Computed values

TlInB$_2$O$_6$ (R-3), (11-20) biaxial strain, ε = -2% by PBEsol => hole conductivity effective mass (directional harmonic mean) 1.311 m_0, strain energy per atom 6.653 meV/atom, mean biaxial stress (tension positive) -4.733 GPa
LaOs$_2$Hg$_2$C (P4/mmm) by r²SCAN+SOC => formation enthalpy 0.04 eV atom⁻¹
CoIrGe2 (P21), +1.6% uniaxial strain along [001] by r²SCAN => maximum distance from Co to its first-shell neighbors 3.039 Å, mean lateral strain ε$_{lat}$ -0.725 %
Tl$_2$SCl$_4$Br$_2$ (I4/mmm) by LDA (remark: without LO-TO splitting) => ω$_{max}$(Γ) 349 1/cm
Au$_2$AgSn$_4$ (R-3m), external pressure of 3 GPa by r²SCAN => computed band-gap energy 0.00 eV
fluorite-type PbO$_2$ by HSE06 => computed band-gap energy 0.00 eV [measured: PbO2 (β, P42/mnm): optical gap = 1.7 eV]
C$_3$H$_2$F$_6$O$_4$S$_2$ (P2$_1$), external pressure of 2 GPa by sX-LDA => computed band-gap energy 7.02 eV
Li$_2$HgSiS$_2$Se$_2$ (Fmm2) by LDA => formation enthalpy -0.84 eV atom⁻¹